Calculated properties

Within HSE06+D3(BJ), a phosphorus substitutional on tellurium (site 2 of 3) in monoclinic Sb4Te3 (space group C2/m, no. 12) (1 of 18 replaced) is found to have a computed energy of the lowest unoccupied state relative to the highest occupied state of 0.000 eV.
Within HSE06, Mn substituting for Zn in ZnO (space group F-43m) (1 in 27) is found to have a computed energy of the lowest unoccupied state relative to the highest occupied state of 1.689 eV, a cell spin magnetic moment of 5 μ_B and a maximum local spin moment of 4.237 μ_B.